{"compound": "Q³ α-cristobalite SiO2(101) surface (4.9 SiOH nm⁻²)", "system": "band of the Si-O stretch of OH bonded to Si (2 modes per cell) at the reacting site before the step Hf-O-H* + GaMe3 → Hf-O-GaMe2* + CH4 (earlier: HfCl4 binds at O-H and loses Cl as HCl, then H2O replaces the grafted group's Cl with OH, releasing HCl (three times)), cell area 1.6 nm²", "method": "r²SCAN+rVV10", "remark": "such values missed their lab check in r2SCAN+rVV10", "harmonic wave number of the lowest-energy mode in the band [cm-1]": 934, "harmonic frequency ω of the band's highest-frequency mode [cm-1]": 960}